Calculated properties

When Sn2BiAs [R-3m] is calculated with hybrid DFT (HSE06), the computed band gap Eg is 0.00 eV.